Calculated properties

La₂AsSb (P4/mmm) / LDA (remark: without LO-TO splitting) / highest Γ-point phonon frequency 166 cm-1
Au₂AgZn (Pm) / PBEsol / density of states within about 0.2 eV of the Fermi energy 0.289 states/eV per atom / G_Hill 17.98 GPa / polycrystalline Young's modulus (Hill) 51.74 GPa / orientationally averaged unscreened plasma frequency 7.561 eV / orientation-averaged ρλ product 10.17 10⁻¹⁶ Ω m² / Poisson's ratio (Hill) 0.439
LaTlOSe₂ (Aem2) / PBEsol (remark: without LO-TO splitting) / highest Γ-point phonon frequency 432 cm-1
RbNaZnF₆ (P312) / r2SCAN+SOC / volume 17.5 Å³ per atom
Cd3Hg2Zn3S8 (P3m1), at 4.5 GPa / HSE06 (remark: without LO-TO splitting) / highest Γ-point phonon frequency 360 cm-1
TlAg₂InCl₆ (R3̄) / r²SCAN / average high-frequency dielectric constant 3.267 / zero-frequency electronic refractive index (directional average) 1.808
Ca3ZnO4 (Cmmm), -2.4% uniaxial strain along [001], other dimensions held / HSE06 / calculated Eg^dir 4.849 eV
Sr₂ZrPbO₆ (R3) / r²SCAN (remark: doubtful) / volume 14.3 Å³ per atom
Ti₅Ru (P4/mmm) / r²SCAN / ρλ along the c-axis 17.55 10⁻¹⁶ Ω m²
Pb₂FeO₂F₂ (I4/mmm) / HSE06 / magnetic moment per atom 0.57 μB/atom
TiMoNi (Fmmm) / PBEsol / intrinsic resistivity at 300 K 47.6 μΩ·cm
Li₂AgAuTiS₄ (I222) / PBEsol / lowest Γ-point phonon frequency excluding acoustic modes (imaginary reported as negative) 26.87 cm-1 / average high-frequency dielectric constant 6.423 / zero-frequency electronic refractive index (directional average) 2.534